Simulation summary

With r²SCAN+rVV10, we obtain for the reaction C8H17S* → C8H17* + S* at a full inhibitor layer of 1-octanethiol (bound by OctSH → C8H17S* + ½ H2; 5.7 per nm²) on clean Ru(0001) surface (supercell area of 1.57 nm²) (remark: this method missed its lab check on layers' densities and losses; the products may lie far above their lowest places) a reaction energy (to the adsorbed products) of 0.49 eV.
Calculations on the reaction MoOCl4 → MoOCl3* + Cl* on amorphous InGaZnO$_{4}$ with 6.9×10¹⁴ OH/cm² (supercell area of 1.16 nm²) with r²SCAN+rVV10 (remark: not checked against measurements; one patch of a glass that a learned potential made; other bonds change too; the slab has a lower form) yield a reaction energy (from the separated reactants to the adsorbed products) of -2.27 eV.
Calculations on the reaction C3H3N2* + H* → imidazole at a full inhibitor layer of imidazole (bound by imidazole + OH* → C3H3N2* + H2O; 3.3 per nm²) on amorphous HfO$_{2}$ with 6.7×10¹⁴ OH/cm² (supercell area of 1.19 nm²) with rev-vdW-DF2//r²SCAN+rVV10 (remark: r2SCAN+rVV10 missed its lab check on layers' densities and losses; one patch of a glass that a learned potential made; other bonds change too) yield a reaction energy (to the adsorbed products) of -0.28 eV, a reaction energy (to the separated products) of 1.62 eV and a desorption energy of the gaseous product of 1.90 eV.
Calculations on the reaction Ru(acac)2(CO)2 → Ru(acac)(CO)2* + acac* (opening one of the surface's Si-Si bonds; Ru(acac)2(CO)2 = bis(acetylacetonato)dicarbonylruthenium) on Si(100)-2×1:H, with a single H on every dimer atom (supercell area of 2.36 nm²) with rev-vdW-DF2//r²SCAN+rVV10 (remark: not checked against measurements; other bonds change too) yield a reaction energy (from the separated reactants to the adsorbed products) of 0.44 eV.
With RPBE//r²SCAN+rVV10, we obtain for the reaction C12H28NSi* → CH2* + C11H26NSi* at a full inhibitor layer of (dimethylamino)dimethyl(octyl)silane (bound by SiMe2(nOct)(NMe2) → SiC12H28N* + ½ H2; 2.6 per nm²) on clean Mo(110) surface (supercell area of 1.54 nm²) (remark: r2SCAN+rVV10 missed its lab check on layers' densities and losses; the products may lie far above their lowest places) a reaction energy (to the adsorbed products) of 0.52 eV.
Calculations on the reaction N-H* + Ru(EtCp)2 → N-Ru(EtCp)* + EtCpH (Ru(EtCp)2 = bis(ethylcyclopentadienyl)ruthenium) at a full inhibitor layer of (3-aminopropyl)triethoxysilane (bound by APTES → SiC9H22NO3* + H*; 1.7 per nm²) on amorphous Si3N4 with 4.3 NH2 and 4.3 NH per nm² (1.16 nm² cell) with optB88-vdW//r²SCAN+rVV10 (remark: not checked against measurements; its edge-sharing tetrahedra may be unusually reactive; one patch of a glass that a learned potential made; the reference layer relaxed to a lower form; the slab has a lower form) yield a reaction energy (from the separated reactants to the adsorbed products) of 1.15 eV.
With rev-vdW-DF2//r²SCAN+rVV10, we obtain for the reaction TaCl5 → TaCl4* + Cl* at a full inhibitor layer of butanethiol (bound by BuSH → C4H9S* + ½ H2; 6.1 per nm²) on clean W(110) surface (supercell area of 1.48 nm²) (remark: not checked against measurements; the inhibitors move aside, over an unknown barrier) a reaction energy (from the separated reactants to the adsorbed products) of 1.90 eV.
Calculations on the reaction HfCl4 → HfCl3* + Cl* on bare tetragonal W$_{2}$N(001), β-Mo$_{2}$N-type (supercell area of 1.46 nm²) with r²SCAN+rVV10 (remark: not checked against measurements; a structure isn't fully relaxed; the slab has a lower form) yield a reaction energy (from the separated reactants to the adsorbed products) of -4.01 eV.
Calculations on the reaction O-H* + MoCl5 → O-MoCl4* + HCl at a full inhibitor layer of (dimethylamino)trimethylsilane (bound by SiMe3(NMe2) + H* → SiC3H9* + C2H7N; 2.5 per nm²), less one molecule per cell, on α-cristobalite SiO2(101) with 4.9 single silanols per nm² (1.63 nm² cell) with optB88-vdW//r²SCAN+rVV10 (remark: not checked against measurements) yield a reaction energy (from the separated reactants to the adsorbed products) of -0.61 eV and a reaction energy (from the separated reactants to the separated products) of -0.56 eV.
Calculations on the reaction Ru(EtCp)2 → C14H17Ru* + H* (by C-H scission, and then H2O leaves to the gas; Ru(EtCp)2 = bis(ethylcyclopentadienyl)ruthenium) at a full inhibitor layer of pyridine (bound by pyridine → pyridine*; 1.9 per nm²), less one molecule per cell, on amorphous-like RuO$_{2}$ layer on Ru(0001) with 3.8 surface OH per nm² (modelling Ru's native oxide) (supercell area of 1.57 nm²) with optB88-vdW//r²SCAN+rVV10 (remark: not checked against measurements; its electronic state is in doubt; one patch of a glass that a learned potential made) yield a reaction energy (from the separated reactants to the adsorbed products) of -0.77 eV and a reaction energy (from the separated reactants to the separated products) of 0.13 eV.
Calculations on the reaction Mo(CO)6 → Mo(CO)5* + CO* at a full inhibitor layer of ethanol (bound by EtOH → C2H5O* + ½ H2; 6.7 per nm²) on clean (100)-oriented TiN surface (supercell area of 1.78 nm²) with rev-vdW-DF2//r²SCAN+rVV10 (remark: not checked against measurements) yield a reaction energy (from the separated reactants to the adsorbed products) of 0.65 eV.
With RPBE//r²SCAN+rVV10, we obtain for the reaction Ru(tmm)(CO)3 → Ru(tmm)(CO)2* + CO* (with further changes of bonds; Ru(tmm)(CO)3 = tricarbonyl(trimethylenemethane)ruthenium) on CoSi$_{2}$(111) (bare, Si-Co-Si termination) (supercell area of 1.10 nm²) (remark: not checked against measurements; other bonds change too) a reaction energy (from the separated reactants to the adsorbed products) of -0.59 eV.
Calculations on the reaction RuEt(CO)2* + H2 → RuH(CO)2* + C2H6 on wurtzite CoO(0001) with 5.7 bridging OH per nm² (a model of cobalt's native oxide), carrying the product of O-H* + RuCpEt(CO)2 → O-RuEt(CO)2* + CpH (1.40 nm² cell) with HSE06-D3(BJ)//r²SCAN+rVV10 (remark: not checked against measurements) yield a reaction energy (from the separated reactants to the adsorbed products) of -1.05 eV, a reaction energy (from the separated reactants to the separated products) of -0.74 eV and a desorption energy of the gaseous product of 0.31 eV.
With r²SCAN+rVV10, we obtain for the reaction O-H* + MoO2Cl2 → O-MoO2Cl* + HCl on hydroxylated rutile SnO$_{2}$(110) (4.7 terminal and 4.7 bridging OH per nm²) (supercell area of 1.29 nm²) (remark: not checked against measurements; sensitive to the slab's thickness) a reaction energy (from the separated reactants to the adsorbed products) of -0.61 eV, a reaction energy (from the separated reactants to the separated products) of -0.32 eV and a desorption energy of the gaseous product of 0.29 eV.
With rev-vdW-DF2//r²SCAN+rVV10, we obtain for the reaction O-H* + MoO2(acac)2 → O-MoO2(acac)* + Hacac (MoO2(acac)2 = bis(acetylacetonato)dioxomolybdenum) at a full inhibitor layer of aniline (bound by aniline + OH* → C6H6N* + H2O; 4.5 per nm²), less one molecule per cell, on amorphous Al2O3 with 7.2 OH per nm² (1.11 nm² cell) (remark: not checked against measurements; one patch of a glass that a learned potential made; the slab has a lower form) a reaction energy (from the separated reactants to the adsorbed products) of -0.10 eV and a reaction energy (from the separated reactants to the separated products) of 0.36 eV.
With HSE06-D3(BJ)//r²SCAN+rVV10, we obtain for the reaction Ge-H* + MoCl5 → Ge-Cl* + MoHCl4 on Si0.5Ge0.5(100)-(2×1), with one H on each dimer atom (1.22 nm² cell) (remark: not checked against measurements; one random arrangement of the alloy) a reaction energy (from the separated reactants to the adsorbed products) of -1.06 eV, a reaction energy (from the separated reactants to the separated products) of -0.22 eV and a desorption energy of the gaseous product of 0.85 eV.
With optB88-vdW//r²SCAN+rVV10, we obtain for the reaction MoO2(acac)* + H2 → (MoO2(acac)·H2)* (with its H-H bond parted) on hydroxylated monoclinic ZrO2(-111), with 4.5 bridging OH per nm², carrying the product of O-H* + MoO2(acac)2 → O-MoO2(acac)* + Hacac (supercell area of 1.33 nm²) (remark: not checked against measurements; its electronic state is in doubt) a reaction energy (from the separated reactants to the adsorbed products) of 0.23 eV.
Calculations on the reaction C5H4N* + H2 → pyridine + H* at a full inhibitor layer of pyridine (bound by pyridine → C5H4N* + H*; 3.8 per nm²) on clean TiSi$_{2}$(001) with the C54 structure (supercell area of 1.57 nm²) with RPBE//r²SCAN+rVV10 (remark: r2SCAN+rVV10 missed its lab check on layers' densities and losses; other bonds change too; the slab has a lower form) yield a reaction energy (from the separated reactants to the adsorbed products) of 0.47 eV, a reaction energy (from the separated reactants to the separated products) of 0.44 eV and a desorption energy of the gaseous product of -0.03 eV.
Calculations on the reaction HfCl4 → HfCl3* + Cl* at a full inhibitor layer of benzoic acid (bound by PhCOOH → C7H5O2* + ½ H2; 5.4 per nm²) on bare Cu(111) (1.48 nm² cell) with rev-vdW-DF2//r²SCAN+rVV10 (remark: not checked against measurements; includes a rearrangement of the surface; the inhibitors move aside, over an unknown barrier) yield a reaction energy (from the separated reactants to the adsorbed products) of -0.10 eV.
Calculations on the reaction C2H3O2* + H2 → AcOH + H* at a full inhibitor layer of acetic acid (bound by AcOH + OH* → C2H3O2* + H2O; 4.1 per nm²) on amorphous MoO3 with 4.1 OH per nm² (a model of molybdenum's native oxide) (1.46 nm² cell) with ωB97M-V//r²SCAN+rVV10 (remark: r2SCAN+rVV10 missed its lab check on layers' densities and losses; one patch of a glass that a learned potential made; the reference surface relaxed to a lower form) yield a reaction energy (from the separated reactants to the separated products) of 0.78 eV.
With optB88-vdW//r²SCAN+rVV10, we obtain for the reaction [C4H9S]* + MoCl5 → Cl* + [C4H9S]MoCl4 at a full inhibitor layer of butanethiol (bound by BuSH + OH* → C4H9S* + H2O; 5.8 per nm²), less one molecule per cell, on hydroxylated (0001) surface of hexagonal La$_{2}$O$_{3}$ with 10.0 OH groups per nm² (supercell area of 1.20 nm²) (remark: not checked against measurements; other bonds change too; the slab has a lower form; the surface has many forms, and lower ones may exist) a reaction energy (from the separated reactants to the separated products) of -0.63 eV.